At the RPBE on r2SCAN geometries level, the Be_Ta defect in tantalum metal in P4₂/mnm (lowest-energy inequivalent site) (remark: not checked against measurements) shows a Be defect formation energy (reference: elemental bulk Be) of 0.45 eV.
At the RPBE on rescaled r2SCAN geometries level, Cl at a vacancy trap on the B sublattice of tantalum diboride in P6/mmm (1 B in the Cl coordination shell, counting B vacancy formation relative to pure B, Cl supplied by HCl with loss of H₂) (remark: not checked against measurements; the real crystal is probably full of vacancies, unlike this ideal one) shows an E_sol (no ZPE) of 9.11 eV and an impurity solution energy after r2SCAN zero-point correction of 9.12 eV.